Relaxed structures from a DFT study of the etch step (*N)(*O)2Si(NH2) + H2O(g) → (*O)2Si(NH2)(OH) + *NH (H2O breaking the Si-N back bond) on amorphous Si2N2O with 1.7 NH2, 3.4 OH and 3.4 NH per nm²

They can include metastable forms, forms that only their symmetry keeps from distorting, and reference structures, such as a clean host or a free molecule. Many lattices were held, and may come from another functional. Learned potentials proposed many of the starting structures, and made any amorphous part.

A slab (26 H, 38 N, 19 O and 35 Si atoms), relaxed in r2SCAN+rVV10 with the first 43 atoms held:
118
Lattice="10.922 0 0 0.0679 10.7905 0 0 0 27.5" pbc="T T F"
H 0.708 9.594 6
H 10.115 7.177 6.79
N 0.896 10.101 6.853
H 7.609 5.787 6.981
H 4.85 7.588 7.139
H 3.106 3.447 7.18
H 0.412 4.178 7.151
H 6.426 8.573 7.28
H 3.903 5.499 7.486
H 7.761 3.693 7.649
O 9.733 1.228 7.785
H 4.053 0.94 7.923
N 7.094 8.241 7.956
Si 10.594 10.637 7.956
N 2.712 3.195 8.079
Si 4.576 6.609 8.206
Si 7.427 6.565 8.23
Si 10.137 7.73 8.165
N 9.49 9.339 8.226
N 7.232 0.273 8.261
Si 1.631 9.395 8.302
H 3.095 9.39 8.338
N 7.762 3.069 8.437
Si 1.142 3.917 8.402
H 6.286 0.528 8.525
Si 8.35 1.501 8.583
N 0.922 7.84 8.628
Si 3.59 1.934 8.909
Si 7.85 9.495 8.861
N 6.018 6.035 9.082
N 8.939 6.819 9.06
N 0.775 10.541 9.269
N 3.588 7.161 9.469
O 0.424 2.97 9.571
N 1.164 5.246 9.554
Si 1.85 6.815 9.665
O 4.874 2.335 9.835
O 2.588 1.441 10.069
Si 8.107 3.356 10.133
N 8.503 1.684 10.305
N 9.365 4.446 10.44
Si 9.002 6.091 10.548
Si 0.161 4.258 10.594
Si 1.46 0.438 10.608
N 7.654 9.657 10.609
Si 6.163 5.466 10.729
N 6.686 3.829 10.957
Si 3.832 7.174 11.188
Si 7.761 0.54 11.257
Si 5.556 2.573 11.297
O 10.334 6.617 11.285
N 2.101 7.256 11.347
O 2.453 10.031 11.268
N 7.524 6.315 11.39
O 4.798 5.892 11.5
N 0.44 1.04 11.89
N 6.26 1.109 11.968
O 4.388 8.365 12.148
Si 1.811 8.78 12.071
N 0.139 9.111 12.093
O 4.578 3.385 12.292
N 0.431 4.018 12.316
Si 7.961 9.204 12.312
N 8.797 10.724 12.533
Si 10.431 7.637 12.554
Si 10.465 10.62 12.684
Si 0.849 2.42 12.867
Si 8.01 6.415 13.029
N 8.832 7.917 12.989
N 2.459 2.235 13.344
Si 5.921 0.164 13.447
N 6.628 9.311 13.397
Si 3.701 3.365 13.632
Si 10.757 5.064 13.701
N 8.996 5.153 13.742
N 0.376 6.726 13.688
N 2.311 8.67 13.722
Si 3.986 8.966 13.667
N 4.309 10.668 13.752
O 3.223 4.803 14.204
O 10.898 2.157 14.252
N 6.879 6.439 14.294
O 10.704 10.493 14.324
Si 3.262 1.125 14.423
O 6.644 0.955 14.691
Si 6.446 8.098 14.705
N 4.424 2.379 14.842
O 6.81 3.671 14.753
Si 1.371 7.661 14.77
Si 7.709 5.013 14.938
N 4.782 8.201 14.962
N 0.599 4.557 15.146
Si 0.343 0.905 15.234
Si 6.059 2.335 15.34
H 10.887 9.199 15.386
N 2.019 0.668 15.511
Si 2.212 5.001 15.517
H 4.232 7.514 15.474
H 0.301 3.687 15.56
N 2.333 6.682 15.791
O 0.449 8.485 15.841
H 5.055 5.492 15.907
H 8.24 8.695 15.889
O 7.302 8.532 16.034
H 2.287 10.778 16.237
H 9.55 1.027 16.649
N 8.054 5.138 16.605
O 10.513 1.017 16.664
O 2.634 4.13 16.812
H 2.183 6.928 16.765
O 5.142 5.313 16.854
H 8.67 5.878 16.916
N 6.428 2.238 17.007
H 6.104 5.393 17.016
H 3.554 4.275 17.089
H 8.252 4.272 17.094
H 6.332 1.324 17.431
H 6.016 2.938 17.61

A slab (26 H, 38 N, 19 O and 35 Si atoms), relaxed in r2SCAN+rVV10 with the first 43 atoms held:
118
Lattice="10.922 0 0 0.0679 10.7905 0 0 0 27.5" pbc="T T F"
H 0.708 9.594 6
H 10.115 7.177 6.79
N 0.896 10.101 6.853
H 7.609 5.787 6.981
H 4.85 7.588 7.139
H 3.106 3.447 7.18
H 0.412 4.178 7.151
H 6.426 8.573 7.28
H 3.903 5.499 7.486
H 7.761 3.693 7.649
O 9.733 1.228 7.785
H 4.053 0.94 7.923
N 7.094 8.241 7.956
Si 10.594 10.637 7.956
N 2.712 3.195 8.079
Si 4.576 6.609 8.206
Si 7.427 6.565 8.23
Si 10.137 7.73 8.165
N 9.49 9.339 8.226
N 7.232 0.273 8.261
Si 1.631 9.395 8.302
H 3.095 9.39 8.338
N 7.762 3.069 8.437
Si 1.142 3.917 8.402
H 6.286 0.528 8.525
Si 8.35 1.501 8.583
N 0.922 7.84 8.628
Si 3.59 1.934 8.909
Si 7.85 9.495 8.861
N 6.018 6.035 9.082
N 8.939 6.819 9.06
N 0.775 10.541 9.269
N 3.588 7.161 9.469
O 0.424 2.97 9.571
N 1.164 5.246 9.554
Si 1.85 6.815 9.665
O 4.874 2.335 9.835
O 2.588 1.441 10.069
Si 8.107 3.356 10.133
N 8.503 1.684 10.305
N 9.365 4.446 10.44
Si 9.002 6.091 10.548
Si 0.161 4.258 10.594
Si 1.461 0.436 10.604
N 7.659 9.639 10.607
Si 6.163 5.457 10.73
N 6.681 3.82 10.952
Si 7.762 0.522 11.233
Si 3.835 7.154 11.183
Si 5.586 2.537 11.292
O 10.338 6.609 11.287
N 2.105 7.248 11.348
O 2.458 10.027 11.254
N 7.521 6.303 11.396
O 4.776 5.845 11.49
N 0.44 1.036 11.885
N 6.254 1.06 11.907
O 4.418 8.347 12.123
Si 1.808 8.778 12.055
N 0.139 9.11 12.069
N 0.442 4.024 12.318
Si 7.955 9.219 12.329
O 4.682 3.261 12.426
Si 10.425 7.643 12.548
N 8.797 10.734 12.517
Si 10.457 10.612 12.669
Si 0.825 2.418 12.859
Si 8.015 6.42 13.038
N 8.828 7.924 12.97
N 2.446 2.215 13.343
Si 5.914 0.225 13.449
N 6.64 9.364 13.44
Si 3.676 3.339 13.645
Si 4.004 8.96 13.631
Si 10.767 5.082 13.711
N 9.017 5.173 13.743
N 0.38 6.75 13.695
N 2.324 8.683 13.698
N 4.289 10.672 13.706
O 10.884 2.162 14.245
O 3.233 4.787 14.173
N 6.903 6.459 14.317
O 10.678 10.473 14.303
Si 3.172 1.029 14.39
O 6.464 1.176 14.604
Si 6.455 8.117 14.709
O 6.929 3.642 14.803
Si 1.387 7.688 14.759
N 4.779 8.195 14.929
N 4.274 2.348 15.043
Si 7.736 5.025 14.965
Si 0.261 0.89 15.225
N 0.641 4.571 15.151
H 4.243 7.445 15.363
N 1.947 0.626 15.503
Si 2.257 5.032 15.505
H 10.774 9.092 15.498
H 0.346 3.696 15.558
Si 6.078 2.475 15.653
H 3.709 2.718 15.821
N 2.372 6.708 15.765
O 0.513 8.495 15.881
O 7.344 8.612 15.998
H 2.189 10.662 16.161
O 10.424 1.045 16.64
H 9.467 1.194 16.631
N 8.188 5.205 16.607
H 2.232 6.959 16.739
H 7.431 7.972 16.712
H 7.111 0.701 16.836
O 5.357 3.676 16.774
O 2.775 4.167 16.772
H 8.908 5.889 16.812
H 3.762 4.141 16.93
N 6.914 1.686 16.956
H 8.414 4.343 17.091
H 6.017 4.253 17.175
H 6.654 1.896 17.908

A slab (26 H, 38 N, 19 O and 35 Si atoms), relaxed in r2SCAN+rVV10 with the first 43 atoms held:
118
Lattice="10.922 0 0 0.0679 10.7905 0 0 0 27.5" pbc="T T F"
H 0.708 9.594 6
H 10.115 7.177 6.79
N 0.896 10.101 6.853
H 7.609 5.787 6.981
H 4.85 7.588 7.139
H 3.106 3.447 7.18
H 0.412 4.178 7.151
H 6.426 8.573 7.28
H 3.903 5.499 7.486
H 7.761 3.693 7.649
O 9.733 1.228 7.785
H 4.053 0.94 7.923
N 7.094 8.241 7.956
Si 10.594 10.637 7.956
N 2.712 3.195 8.079
Si 4.576 6.609 8.206
Si 7.427 6.565 8.23
Si 10.137 7.73 8.165
N 9.49 9.339 8.226
N 7.232 0.273 8.261
Si 1.631 9.395 8.302
H 3.095 9.39 8.338
N 7.762 3.069 8.437
Si 1.142 3.917 8.402
H 6.286 0.528 8.525
Si 8.35 1.501 8.583
N 0.922 7.84 8.628
Si 3.59 1.934 8.909
Si 7.85 9.495 8.861
N 6.018 6.035 9.082
N 8.939 6.819 9.06
N 0.775 10.541 9.269
N 3.588 7.161 9.469
O 0.424 2.97 9.571
N 1.164 5.246 9.554
Si 1.85 6.815 9.665
O 4.874 2.335 9.835
O 2.588 1.441 10.069
Si 8.107 3.356 10.133
N 8.503 1.684 10.305
N 9.365 4.446 10.44
Si 9.002 6.091 10.548
Si 0.161 4.258 10.594
Si 1.459 0.437 10.604
N 7.653 9.655 10.614
Si 6.16 5.46 10.726
N 6.686 3.825 10.951
Si 3.833 7.165 11.185
Si 7.77 0.534 11.256
Si 5.578 2.556 11.294
O 10.334 6.61 11.294
N 2.102 7.25 11.348
O 2.449 10.027 11.262
N 7.52 6.302 11.387
O 4.784 5.867 11.491
N 0.429 1.038 11.873
N 6.276 1.106 11.973
O 4.408 8.357 12.13
Si 1.8 8.776 12.061
N 0.132 9.107 12.085
N 0.43 4.032 12.317
Si 7.952 9.215 12.335
O 4.644 3.338 12.353
N 8.799 10.729 12.537
Si 10.414 7.64 12.558
Si 10.465 10.618 12.687
Si 0.831 2.421 12.837
Si 7.99 6.406 13.032
N 8.814 7.91 12.976
N 2.455 2.235 13.286
N 6.632 9.348 13.438
Si 5.917 0.199 13.471
Si 3.679 3.371 13.612
Si 3.996 8.975 13.638
Si 10.75 5.074 13.711
N 0.365 6.742 13.704
N 2.319 8.677 13.704
N 4.294 10.686 13.702
N 8.989 5.159 13.766
O 10.901 2.178 14.223
O 3.197 4.807 14.17
N 6.856 6.444 14.286
O 10.72 10.496 14.313
Si 3.209 1.091 14.365
O 6.524 1.02 14.729
Si 6.446 8.1 14.721
Si 1.377 7.689 14.764
N 4.348 2.396 14.916
N 4.774 8.229 14.946
Si 7.747 5.095 15.024
O 6.809 3.773 15.081
Si 0.305 0.927 15.231
N 0.601 4.575 15.172
H 4.234 7.505 15.416
N 1.996 0.676 15.484
H 0.332 3.673 15.54
Si 2.225 5.032 15.494
H 10.81 9.143 15.494
Si 6.376 2.315 15.732
H 3.902 2.715 15.778
N 2.348 6.701 15.787
O 0.5 8.496 15.881
O 7.326 8.478 16.045
H 2.264 10.753 16.177
H 7.854 7.738 16.383
H 9.51 1.431 16.519
N 8.411 5.496 16.548
O 10.465 1.125 16.621
H 9.418 5.599 16.594
N 7.84 1.823 16.676
O 2.691 4.134 16.773
H 2.157 6.946 16.754
H 7.742 0.839 16.927
O 5.401 2.618 17.095
H 3.604 4.131 17.085
H 8.054 5.082 17.395
H 7.982 2.332 17.545
H 5.851 2.391 17.912

A slab (26 H, 38 N, 19 O and 35 Si atoms), relaxed in r2SCAN+rVV10 with the first 43 atoms held:
118
Lattice="10.922 0 0 0.0679 10.7905 0 0 0 27.5" pbc="T T F"
H 0.708 9.594 6
H 10.115 7.177 6.79
N 0.896 10.101 6.853
H 7.609 5.787 6.981
H 4.85 7.588 7.139
H 3.106 3.447 7.18
H 0.412 4.178 7.151
H 6.426 8.573 7.28
H 3.903 5.499 7.486
H 7.761 3.693 7.649
O 9.733 1.228 7.785
H 4.053 0.94 7.923
N 7.094 8.241 7.956
Si 10.594 10.637 7.956
N 2.712 3.195 8.079
Si 4.576 6.609 8.206
Si 7.427 6.565 8.23
Si 10.137 7.73 8.165
N 9.49 9.339 8.226
N 7.232 0.273 8.261
Si 1.631 9.395 8.302
H 3.095 9.39 8.338
N 7.762 3.069 8.437
Si 1.142 3.917 8.402
H 6.286 0.528 8.525
Si 8.35 1.501 8.583
N 0.922 7.84 8.628
Si 3.59 1.934 8.909
Si 7.85 9.495 8.861
N 6.018 6.035 9.082
N 8.939 6.819 9.06
N 0.775 10.541 9.269
N 3.588 7.161 9.469
O 0.424 2.97 9.571
N 1.164 5.246 9.554
Si 1.85 6.815 9.665
O 4.874 2.335 9.835
O 2.588 1.441 10.069
Si 8.107 3.356 10.133
N 8.503 1.684 10.305
N 9.365 4.446 10.44
Si 9.002 6.091 10.548
Si 0.161 4.258 10.594
Si 1.45 0.445 10.606
N 7.642 9.662 10.621
Si 6.161 5.464 10.729
N 6.689 3.83 10.951
Si 3.84 7.184 11.18
Si 7.761 0.544 11.266
Si 5.559 2.579 11.296
O 10.334 6.616 11.293
N 2.108 7.267 11.345
O 2.444 10.046 11.277
N 7.523 6.299 11.398
O 4.798 5.897 11.497
N 0.387 1.033 11.86
N 6.285 1.144 12.011
O 4.43 8.382 12.108
Si 1.807 8.787 12.069
N 0.135 9.111 12.113
O 4.579 3.416 12.26
N 0.435 4.028 12.31
Si 7.949 9.215 12.344
N 8.787 10.732 12.546
Si 10.418 7.639 12.565
Si 10.45 10.618 12.699
Si 0.824 2.407 12.815
Si 8.003 6.389 13.04
N 8.814 7.905 12.982
N 2.452 2.197 13.156
Si 5.95 0.235 13.513
Si 3.624 3.384 13.539
N 6.655 9.359 13.478
Si 4.038 8.978 13.628
Si 10.799 5.076 13.694
N 0.396 6.746 13.694
N 2.355 8.681 13.701
N 4.344 10.681 13.728
N 9.047 5.17 13.755
O 3.147 4.826 14.099
O 0.016 2.174 14.238
Si 3.222 1.114 14.297
N 6.917 6.407 14.348
O 10.675 10.512 14.34
Si 6.473 8.088 14.743
O 6.633 1.051 14.77
N 4.274 2.406 14.756
Si 1.413 7.688 14.75
N 4.797 8.188 14.927
Si 7.93 5.144 15.096
Si 0.371 0.914 15.226
N 0.615 4.579 15.17
O 7.244 3.674 15.319
N 2.041 0.607 15.396
H 4.243 7.464 15.381
H 0.346 3.675 15.534
Si 2.244 5.026 15.469
H 10.852 9.155 15.456
H 4.433 2.654 15.717
N 2.376 6.696 15.773
Si 6.872 2.194 15.884
O 0.524 8.498 15.859
H 2.308 10.604 15.996
O 7.344 8.491 16.07
H 7.832 7.739 16.448
N 8.582 5.699 16.583
H 9.56 5.972 16.551
O 10.692 1.112 16.693
H 9.715 1.324 16.714
H 2.195 6.935 16.743
H 8.009 0.412 16.785
O 2.73 4.156 16.759
N 8.081 1.426 16.863
O 5.698 2.579 17.011
H 3.663 4.138 16.989
H 8.412 5.159 17.421
H 5.466 1.861 17.608
H 8.07 1.677 17.844

A slab (26 H, 38 N, 19 O and 35 Si atoms), relaxed in r2SCAN+rVV10 with the first 43 atoms held:
118
Lattice="10.922 0 0 0.0679 10.7905 0 0 0 27.5" pbc="T T F"
H 0.708 9.594 6
H 10.115 7.177 6.79
N 0.896 10.101 6.853
H 7.609 5.787 6.981
H 4.85 7.588 7.139
H 3.106 3.447 7.18
H 0.412 4.178 7.151
H 6.426 8.573 7.28
H 3.903 5.499 7.486
H 7.761 3.693 7.649
O 9.733 1.228 7.785
H 4.053 0.94 7.923
N 7.094 8.241 7.956
Si 10.594 10.637 7.956
N 2.712 3.195 8.079
Si 4.576 6.609 8.206
Si 7.427 6.565 8.23
Si 10.137 7.73 8.165
N 9.49 9.339 8.226
N 7.232 0.273 8.261
Si 1.631 9.395 8.302
H 3.095 9.39 8.338
N 7.762 3.069 8.437
Si 1.142 3.917 8.402
H 6.286 0.528 8.525
Si 8.35 1.501 8.583
N 0.922 7.84 8.628
Si 3.59 1.934 8.909
Si 7.85 9.495 8.861
N 6.018 6.035 9.082
N 8.939 6.819 9.06
N 0.775 10.541 9.269
N 3.588 7.161 9.469
O 0.424 2.97 9.571
N 1.164 5.246 9.554
Si 1.85 6.815 9.665
O 4.874 2.335 9.835
O 2.588 1.441 10.069
Si 8.107 3.356 10.133
N 8.503 1.684 10.305
N 9.365 4.446 10.44
Si 9.002 6.091 10.548
Si 0.161 4.258 10.594
Si 1.45 0.445 10.606
N 7.642 9.661 10.621
Si 6.161 5.464 10.728
N 6.689 3.83 10.95
Si 3.84 7.183 11.18
Si 7.761 0.543 11.264
Si 5.56 2.579 11.296
O 10.334 6.616 11.292
N 2.108 7.266 11.345
O 2.444 10.045 11.275
N 7.523 6.299 11.4
O 4.797 5.897 11.497
N 0.388 1.032 11.86
N 6.285 1.143 12.008
O 4.431 8.382 12.108
Si 1.807 8.787 12.069
N 0.136 9.111 12.114
O 4.582 3.416 12.261
N 0.435 4.028 12.31
Si 7.95 9.214 12.343
N 8.788 10.731 12.545
Si 10.418 7.639 12.564
Si 10.451 10.618 12.7
Si 0.826 2.407 12.815
Si 8.003 6.388 13.041
N 8.814 7.904 12.982
N 2.454 2.197 13.155
Si 5.951 0.235 13.509
Si 3.625 3.384 13.539
N 6.656 9.36 13.477
Si 4.038 8.978 13.627
Si 10.799 5.075 13.695
N 0.396 6.745 13.693
N 2.356 8.681 13.7
N 4.346 10.681 13.726
N 9.046 5.169 13.757
O 3.147 4.827 14.098
O 0.017 2.174 14.238
Si 3.224 1.113 14.296
O 10.673 10.513 14.341
N 6.92 6.409 14.353
Si 1.413 7.688 14.75
Si 6.474 8.091 14.744
O 6.64 1.056 14.761
N 4.27 2.406 14.757
N 4.798 8.188 14.926
Si 7.933 5.148 15.103
Si 0.374 0.914 15.226
N 0.616 4.579 15.169
O 7.251 3.677 15.34
N 2.043 0.602 15.392
H 4.244 7.464 15.38
H 10.853 9.157 15.448
H 0.345 3.678 15.539
Si 2.245 5.027 15.469
H 4.46 2.645 15.714
N 2.375 6.697 15.772
Si 6.887 2.187 15.885
O 0.52 8.498 15.855
H 2.31 10.602 15.995
O 7.339 8.5 16.073
H 9.556 6.01 16.543
H 7.825 7.749 16.456
N 8.586 5.712 16.585
O 10.702 1.114 16.696
H 9.724 1.323 16.719
H 2.195 6.935 16.743
H 8.025 0.401 16.767
O 2.727 4.158 16.761
N 8.096 1.413 16.857
O 5.705 2.543 17.013
H 3.662 4.121 16.983
H 8.439 5.167 17.423
H 5.464 1.801 17.576
H 8.079 1.653 17.841

A slab (26 H, 38 N, 19 O and 35 Si atoms), relaxed in r2SCAN+rVV10 with the first 43 atoms held:
118
Lattice="10.922 0 0 0.0679 10.7905 0 0 0 27.5" pbc="T T F"
H 0.708 9.594 6
H 10.115 7.177 6.79
N 0.896 10.101 6.853
H 7.609 5.787 6.981
H 4.85 7.588 7.139
H 3.106 3.447 7.18
H 0.412 4.178 7.151
H 6.426 8.573 7.28
H 3.903 5.499 7.486
H 7.761 3.693 7.649
O 9.733 1.228 7.785
H 4.053 0.94 7.923
N 7.094 8.241 7.956
Si 10.594 10.637 7.956
N 2.712 3.195 8.079
Si 4.576 6.609 8.206
Si 7.427 6.565 8.23
Si 10.137 7.73 8.165
N 9.49 9.339 8.226
N 7.232 0.273 8.261
Si 1.631 9.395 8.302
H 3.095 9.39 8.338
N 7.762 3.069 8.437
Si 1.142 3.917 8.402
H 6.286 0.528 8.525
Si 8.35 1.501 8.583
N 0.922 7.84 8.628
Si 3.59 1.934 8.909
Si 7.85 9.495 8.861
N 6.018 6.035 9.082
N 8.939 6.819 9.06
N 0.775 10.541 9.269
N 3.588 7.161 9.469
O 0.424 2.97 9.571
N 1.164 5.246 9.554
Si 1.85 6.815 9.665
O 4.874 2.335 9.835
O 2.588 1.441 10.069
Si 8.107 3.356 10.133
N 8.503 1.684 10.305
N 9.365 4.446 10.44
Si 9.002 6.091 10.548
Si 0.161 4.258 10.594
Si 1.457 0.44 10.608
N 7.654 9.659 10.611
Si 6.164 5.467 10.731
N 6.687 3.828 10.953
Si 3.833 7.174 11.187
Si 7.768 0.538 11.257
Si 5.569 2.566 11.288
O 10.338 6.61 11.288
N 2.102 7.255 11.347
O 2.45 10.034 11.269
N 7.524 6.308 11.394
O 4.795 5.888 11.498
N 0.43 1.039 11.885
N 6.267 1.11 11.971
O 4.392 8.373 12.136
Si 1.804 8.779 12.065
N 0.134 9.109 12.082
O 4.593 3.361 12.291
N 0.424 4.023 12.318
Si 7.959 9.209 12.32
N 8.797 10.728 12.538
Si 10.422 7.639 12.553
Si 10.465 10.614 12.687
Si 0.827 2.421 12.861
Si 8.005 6.41 13.041
N 8.824 7.915 12.973
N 2.445 2.232 13.322
Si 5.915 0.179 13.448
N 6.628 9.335 13.411
Si 3.679 3.37 13.594
Si 10.745 5.068 13.71
N 0.365 6.738 13.702
N 2.311 8.675 13.714
Si 3.985 8.974 13.653
N 4.301 10.682 13.747
N 8.988 5.151 13.755
O 3.184 4.827 14.087
O 10.886 2.157 14.248
N 6.879 6.449 14.305
O 10.715 10.477 14.32
Si 3.236 1.127 14.405
O 6.582 0.99 14.717
Si 6.445 8.089 14.696
O 6.754 3.724 14.837
Si 1.377 7.671 14.77
N 4.359 2.419 14.877
N 4.772 8.202 14.944
Si 7.722 5.03 14.993
N 0.63 4.558 15.141
Si 0.322 0.901 15.227
Si 6.014 2.378 15.383
Si 2.253 5.017 15.441
H 4.241 7.442 15.368
N 2.007 0.674 15.508
H 10.797 9.096 15.521
H 0.283 3.744 15.625
N 2.36 6.679 15.782
O 0.517 8.478 15.901
O 7.359 8.486 16
H 7.433 9.432 16.163
H 2.265 10.721 16.173
H 3.322 3.352 16.408
N 8.4 5.06 16.535
O 10.513 1.035 16.664
H 9.575 1.256 16.67
O 2.885 4.176 16.699
H 9.124 5.738 16.729
H 2.154 6.903 16.752
N 6.312 2.264 17.052
H 7.805 4.907 17.336
H 4.51 5.016 17.264
O 5.452 5.221 17.406
H 5.498 6.173 17.536
H 6.027 1.437 17.556
H 6.167 3.094 17.613

A slab (26 H, 38 N, 19 O and 35 Si atoms), relaxed in r2SCAN+rVV10 with the first 43 atoms held:
118
Lattice="10.922 0 0 0.0679 10.7905 0 0 0 27.5" pbc="T T F"
H 0.708 9.594 6
H 10.115 7.177 6.79
N 0.896 10.101 6.853
H 7.609 5.787 6.981
H 4.85 7.588 7.139
H 3.106 3.447 7.18
H 0.412 4.178 7.151
H 6.426 8.573 7.28
H 3.903 5.499 7.486
H 7.761 3.693 7.649
O 9.733 1.228 7.785
H 4.053 0.94 7.923
N 7.094 8.241 7.956
Si 10.594 10.637 7.956
N 2.712 3.195 8.079
Si 4.576 6.609 8.206
Si 7.427 6.565 8.23
Si 10.137 7.73 8.165
N 9.49 9.339 8.226
N 7.232 0.273 8.261
Si 1.631 9.395 8.302
H 3.095 9.39 8.338
N 7.762 3.069 8.437
Si 1.142 3.917 8.402
H 6.286 0.528 8.525
Si 8.35 1.501 8.583
N 0.922 7.84 8.628
Si 3.59 1.934 8.909
Si 7.85 9.495 8.861
N 6.018 6.035 9.082
N 8.939 6.819 9.06
N 0.775 10.541 9.269
N 3.588 7.161 9.469
O 0.424 2.97 9.571
N 1.164 5.246 9.554
Si 1.85 6.815 9.665
O 4.874 2.335 9.835
O 2.588 1.441 10.069
Si 8.107 3.356 10.133
N 8.503 1.684 10.305
N 9.365 4.446 10.44
Si 9.002 6.091 10.548
Si 0.161 4.258 10.594
Si 1.458 0.438 10.608
N 7.655 9.659 10.61
Si 6.163 5.465 10.729
N 6.687 3.828 10.953
Si 3.832 7.171 11.187
Si 7.769 0.537 11.256
Si 5.568 2.567 11.288
O 10.336 6.61 11.291
N 2.102 7.253 11.348
O 2.45 10.03 11.27
N 7.522 6.307 11.393
O 4.793 5.883 11.497
N 0.433 1.039 11.887
N 6.267 1.11 11.966
O 4.394 8.364 12.142
Si 1.805 8.777 12.07
N 0.136 9.108 12.086
O 4.595 3.362 12.296
N 0.426 4.022 12.317
Si 7.958 9.208 12.317
N 8.799 10.726 12.537
Si 10.42 7.64 12.556
Si 10.466 10.614 12.689
Si 0.83 2.42 12.863
Si 7.996 6.41 13.04
N 8.819 7.912 12.973
N 2.447 2.235 13.329
Si 5.912 0.178 13.44
N 6.623 9.333 13.4
Si 3.684 3.368 13.602
Si 10.747 5.07 13.701
N 8.991 5.153 13.745
N 0.367 6.739 13.701
N 2.316 8.669 13.72
Si 3.99 8.973 13.656
N 4.298 10.684 13.734
O 3.193 4.821 14.113
O 10.889 2.154 14.25
N 6.873 6.444 14.312
O 10.717 10.476 14.321
Si 3.241 1.125 14.406
O 6.585 0.984 14.707
Si 6.462 8.103 14.704
O 6.779 3.718 14.827
Si 1.379 7.667 14.775
N 4.369 2.415 14.88
Si 7.748 5.026 14.99
N 4.791 8.227 14.956
N 0.614 4.558 15.135
Si 0.326 0.897 15.23
Si 6.029 2.374 15.376
N 2.011 0.673 15.509
Si 2.234 5.007 15.453
H 4.244 7.543 15.476
H 10.791 9.088 15.525
H 0.268 3.74 15.613
N 2.356 6.671 15.788
O 0.517 8.476 15.902
H 5.299 5.681 16.019
O 7.42 8.498 15.97
H 7.471 9.44 16.16
H 2.27 10.726 16.181
H 3.275 3.327 16.43
N 8.394 5.092 16.546
O 10.52 1.03 16.667
H 9.581 1.243 16.681
O 2.821 4.143 16.714
H 9.122 5.779 16.699
H 2.172 6.903 16.761
O 5.357 5.423 16.949
N 6.344 2.255 17.041
H 4.478 5.048 17.126
H 7.728 5.118 17.308
H 6.039 1.445 17.56
H 6.263 3.094 17.598

A slab (26 H, 38 N, 19 O and 35 Si atoms), relaxed in r2SCAN+rVV10 with the first 43 atoms held:
118
Lattice="10.922 0 0 0.0679 10.7905 0 0 0 27.5" pbc="T T F"
H 0.708 9.594 6
H 10.115 7.177 6.79
N 0.896 10.101 6.853
H 7.609 5.787 6.981
H 4.85 7.588 7.139
H 3.106 3.447 7.18
H 0.412 4.178 7.151
H 6.426 8.573 7.28
H 3.903 5.499 7.486
H 7.761 3.693 7.649
O 9.733 1.228 7.785
H 4.053 0.94 7.923
N 7.094 8.241 7.956
Si 10.594 10.637 7.956
N 2.712 3.195 8.079
Si 4.576 6.609 8.206
Si 7.427 6.565 8.23
Si 10.137 7.73 8.165
N 9.49 9.339 8.226
N 7.232 0.273 8.261
Si 1.631 9.395 8.302
H 3.095 9.39 8.338
N 7.762 3.069 8.437
Si 1.142 3.917 8.402
H 6.286 0.528 8.525
Si 8.35 1.501 8.583
N 0.922 7.84 8.628
Si 3.59 1.934 8.909
Si 7.85 9.495 8.861
N 6.018 6.035 9.082
N 8.939 6.819 9.06
N 0.775 10.541 9.269
N 3.588 7.161 9.469
O 0.424 2.97 9.571
N 1.164 5.246 9.554
Si 1.85 6.815 9.665
O 4.874 2.335 9.835
O 2.588 1.441 10.069
Si 8.107 3.356 10.133
N 8.503 1.684 10.305
N 9.365 4.446 10.44
Si 9.002 6.091 10.548
Si 0.161 4.258 10.594
Si 1.457 0.441 10.607
N 7.65 9.658 10.615
Si 6.161 5.465 10.728
N 6.687 3.827 10.954
Si 3.834 7.178 11.189
Si 7.764 0.537 11.256
Si 5.569 2.564 11.289
O 10.336 6.606 11.292
N 2.102 7.255 11.348
O 2.449 10.034 11.269
N 7.523 6.309 11.38
O 4.794 5.889 11.496
N 0.429 1.042 11.883
N 6.265 1.107 11.969
O 4.39 8.376 12.142
Si 1.8 8.78 12.063
N 0.13 9.107 12.069
O 4.593 3.362 12.292
N 0.415 4.022 12.324
Si 7.951 9.215 12.333
N 8.796 10.732 12.538
Si 10.415 7.642 12.552
Si 10.463 10.613 12.676
Si 0.826 2.419 12.864
Si 7.99 6.413 13.023
N 8.817 7.914 12.973
N 2.444 2.237 13.327
N 6.632 9.342 13.44
Si 5.921 0.189 13.463
Si 3.676 3.379 13.594
Si 10.734 5.077 13.709
N 0.357 6.745 13.706
N 2.304 8.683 13.713
Si 3.981 8.987 13.657
N 8.976 5.163 13.761
N 4.303 10.695 13.752
O 3.168 4.834 14.079
O 10.895 2.15 14.261
N 6.834 6.445 14.251
O 10.728 10.467 14.303
Si 3.241 1.138 14.415
O 6.588 1.031 14.702
Si 6.431 8.084 14.715
Si 1.369 7.684 14.77
N 4.355 2.439 14.887
O 6.757 3.748 14.875
Si 7.688 5.078 14.984
N 4.761 8.224 14.956
Si 0.326 0.878 15.228
N 0.605 4.571 15.157
Si 6.013 2.392 15.395
Si 2.242 5.027 15.437
H 4.23 7.47 15.39
N 2.011 0.688 15.52
H 0.346 3.663 15.515
H 10.784 9.103 15.525
N 2.344 6.687 15.782
O 0.504 8.485 15.903
O 7.3 8.42 16.06
H 2.28 10.759 16.208
H 7.867 7.687 16.346
H 3.328 3.366 16.393
N 8.333 5.397 16.525
H 9.34 5.354 16.624
H 9.539 0.914 16.657
O 10.501 0.971 16.659
O 2.882 4.185 16.687
H 2.138 6.909 16.753
N 6.306 2.264 17.062
H 4.536 5.07 17.166
H 7.856 5.042 17.341
O 5.471 5.32 17.276
H 6.121 1.396 17.542
H 5.462 6.248 17.535
H 6.13 3.065 17.653
